amorphous In-Ga oxide (In:Ga = 1:5), Ga atom (bonded to 5 O at 1.89 to 2.05 Å), defect-free, quenched sample 8
functional: HSE06 on r2SCAN geometries
remark: such values missed their lab check; a learned potential made the glass
quadrupole coupling C_Q of ⁷¹Ga: 16.5 MHz

amorphous In-Ga oxide (In:Ga = 2:1), Ga atom (bonded to 5 O at 1.84 to 2.03 Å), defect-free, quenched sample 3
functional: HSE06 on r2SCAN geometries
remark: such values missed their lab check; a learned potential made the glass
quadrupole coupling C_Q of ⁷¹Ga: -17.1 MHz

amorphous In-Ga-Zn oxide (In:Ga:Zn = 1:4:1), Ga atom (bonded to 4 O; 3.78 Å from the defect) at an O vacancy holding one H (charge -1; as H on metal; the missing O was bonded to 1 In, 2 Ga and 1 Zn; nearest metals Zn at 2.1 Å, In at 2.2 Å, Ga at 2.2 Å, Ga at 2.8 Å and Zn at 3.1 Å)
functional: HSE06 on r2SCAN geometries
remark: such values missed their lab check; a learned potential made the glass; it may ionize in a larger cell; metals trap two of the electrons, and in HSE06 such forms are almost never as stable as charge +1
quadrupole coupling C_Q of ⁷¹Ga: -5.1 MHz

amorphous In-Ga-Zn oxide (In:Ga:Zn = 2:1:1), Ga atom (bonded to 4 O at 1.83 to 1.92 Å), defect-free, quenched sample 8
functional: r2SCAN
remark: such values missed their lab check; a learned potential made the glass
quadrupole coupling C_Q of ⁷¹Ga: 16.3 MHz
field-gradient asymmetry η: 0.25

amorphous In-Ga-Zn oxide (In:Ga:Zn = 1:2:1), Ga atom (bonded to 4 O; 3.61 Å from the defect) at an O vacancy (charge +2; the missing O was bonded to 1 In, 1 Ga and 1 Zn; nearest metals Zn at 2.4 Å, Ga at 2.8 Å, In at 2.9 Å, Ga at 3.1 Å and Ga at 3.2 Å)
functional: LAK on r2SCAN geometries
remark: such values missed their lab check; a learned potential made the glass
quadrupole coupling C_Q of ⁷¹Ga: 9.7 MHz

amorphous mixed oxide of indium, gallium and zinc in the atomic proportions 1:1:2, Ga atom (bonded to 4 O at 1.81 to 1.87 Å), non-defective cell, melt-quench realization 8
functional: r2SCAN
remark: such values missed their lab check; a learned potential made the glass
quadrupole coupling C_Q of ⁷¹Ga: 16.0 MHz
field-gradient asymmetry η: 0.39

amorphous In-Ga-O with In:Ga = 1:2, Ga atom (bonded to 4 O at 1.84 to 1.90 Å), non-defective cell, melt-quench realization 6
functional: HSE06 on r2SCAN geometries
remark: such values missed their lab check; a learned potential made the glass
quadrupole coupling C_Q of ⁷¹Ga: 13.2 MHz

amorphous Ga-Zn oxide (Ga:Zn = 1:1), Ga atom (bonded to 4 O at 1.83 to 1.92 Å) (the lower in coupling of 2 such), defect-free, quenched sample 5
functional: HSE06 on r2SCAN geometries
remark: such values missed their lab check; a learned potential made the glass
quadrupole coupling C_Q of ⁷¹Ga: 13.3 MHz